| Formula | Symmetry | Functional | Energy of mixing ΔE_mix (reference states: Hf3Pt and Hf3Co, both in space group Pm-3n) [meV/atom] |
|---|---|---|---|
| Hf6CoPt | Pm-3 | RPA@r2SCAN | -2.775 |